Computed values

When Zn on Zr's site in monoclinic ZrO2 (P21/c) (charge -1, spin 1/2, about C1 symmetry, nucleus: O with 1 Zn at 2.00 Å and 2 Zr at 2.02 to 2.08 Å, 2.72 Å from the atom with the most spin) is calculated with r2SCAN on HSE06 geometries (remark: this charge is never the stable one), the eQV_zz/h at the ¹⁷O nucleus is -1.86 MHz and the spin density integrated over the atom's Voronoi cell is 0.041 electrons.
We ran r2SCAN on HSE06 geometries on Y on Hf's site in HfZrO4 (Pc) (polar orthorhombic phase, Hf and Zr in alternate (001) planes, charge +1, spin 1, about C1 symmetry, nucleus: O with 2 Hf at 2.06 to 2.12 Å and 1 Zr at 2.19 Å, 2.72 Å from the atom with the most spin) (remark: a lower, rearranged state exists; the defect's images may have set the spin's place) and found that its eQV_zz/h at the ¹⁷O nucleus is 0.85 MHz and its spin density integrated over the atom's Voronoi cell is 0.054 electrons.